Calculated properties

According to r2SCAN+rVV10, La5GeBi4 [I4/m] has a ΔHf of -1.17 eV/atom.
At the r2SCAN+rVV10 level, Sc2Tl2TeS6 [C2/m] shows a ΔHf of -1.15 eV/atom.
According to r²SCAN, In2Zn2Ag3 [P-1] has a ΔHf of 0.04 eV/atom.
According to r²SCAN, magnesium tetraphosphide [P21/c] has a ΔHf of -0.40 eV/atom.
At the r2SCAN+rVV10 level, Al2RaCl8 [P2/c] shows a ΔHf of -2.17 eV/atom.
At the r2SCAN+U level, VGaLiO4 [C2/m] shows a ΔHf of -2.32 eV/atom.
According to r2SCAN+U, manganese uranate [Cmmm] has a ΔHf of -2.85 eV/atom.
At the r2SCAN+rVV10 level, CuK2P3S9 [P21/c] shows a ΔHf of -0.65 eV/atom.
According to r2SCAN+rVV10, CsTeS2 [P2/c] has a ΔHf of -0.63 eV/atom.
At the r²SCAN level, Sr8Rh2Pd [P-1] shows a ΔHf of -0.21 eV/atom.
According to r²SCAN, Pt3Ni [I4/mmm] has a ΔHf of -0.06 eV/atom.
According to r²SCAN, PtCu3Zn [C2/m] has a ΔHf of -0.20 eV/atom.
At the r2SCAN+rVV10 level, PaAsTe [I4/mmm] shows a ΔHf of -1.06 eV/atom.
At the r²SCAN level, Mg3RhIn2 [Cmmm] shows a ΔHf of -0.28 eV/atom.
According to r2SCAN+U, TiCoBi2O6 [Pm] has a ΔHf of -1.91 eV/atom.
At the r²SCAN level, Bi2Ag2Pd5 [C2/m] shows a ΔHf of -0.12 eV/atom.
According to r²SCAN, IrCo3Fe4 [P4/mmm] has a ΔHf of -0.20 eV/atom.
At the r²SCAN level, GaLaOS2 [Pca21] shows a ΔHf of -2.17 eV/atom.
At the r²SCAN level, RhCoTi2 [P4/mmm] shows a ΔHf of -0.62 eV/atom.
At the r²SCAN level, SrPd5Sn3 [Cmcm] shows a ΔHf of -0.61 eV/atom.
At the r²SCAN level, PtNa3H4 [Cmcm] shows a ΔHf of -0.39 eV/atom.
At the r²SCAN level, Al2Au7Ag [I4/mmm] shows a ΔHf of -0.21 eV/atom.
According to r²SCAN, AlHf4N3 [P63/mmc] has a ΔHf of -1.54 eV/atom.
At the r2SCAN+rVV10 level, Ba7InSb2O2 [I4/mmm] shows a ΔHf of -1.64 eV/atom.